La3Zn2In3 [Cmcm] by r2SCAN → ε_2^inter(3 eV) 11, ε_2^inter(5 eV) 6.6
NbMnPt2 [P4/mmm] by r2SCAN → ε_2^inter(3 eV) 27, ε_2^inter(5 eV) 8.8
Na2LiAs2 [C2/m] by r2SCAN → ε_2^inter(3 eV) 4.7, ε_2^inter(5 eV) 6.6
PdAu8Zn2 [C2/m] by r2SCAN → ε_2^inter(3 eV) 7.8, ε_2^inter(5 eV) 5.1
Ba2Pd5Si4 [Cmce] by r2SCAN → ε_2^inter(0.5 eV) 48, ε_2^inter(0.75 eV) 27, ε_2^inter(1 eV) 18, ε_2^inter(1.25 eV) 16, ε_2^inter(1.5 eV) 19, ε_2^inter(2 eV) 12
Ti4Ir3Zn [Fmmm] by r2SCAN → ε_2^inter(3 eV) 18, ε_2^inter(5 eV) 12
CuPd4Se8 [R-3m] by r2SCAN → ε_2^inter(3 eV) 8.5, ε_2^inter(5 eV) 4.8
Sc2Pd7Au3 [Fmmm] by r2SCAN → ε_2^inter(3 eV) 16, ε_2^inter(5 eV) 6.4
LiPtCd2 [Fm-3m] by r2SCAN → ε_2^inter(0.5 eV) 37, ε_2^inter(0.75 eV) 29, ε_2^inter(1 eV) 21, ε_2^inter(1.25 eV) 21, ε_2^inter(1.5 eV) 11, ε_2^inter(2 eV) 4.7
NiPSe [Pmn21] by r2SCAN → ε_2^inter(3 eV) 18, ε_2^inter(5 eV) 8.6
ErRuGa3 [Pm-3m] by r2SCAN → ε_2^inter(0.5 eV) 42, ε_2^inter(0.75 eV) 24, ε_2^inter(1 eV) 17, ε_2^inter(1.25 eV) 18, ε_2^inter(1.5 eV) 22, ε_2^inter(2 eV) 24
MoFePt2 [I4/mmm] by r2SCAN → ε_2^inter(3 eV) 26, ε_2^inter(5 eV) 8.2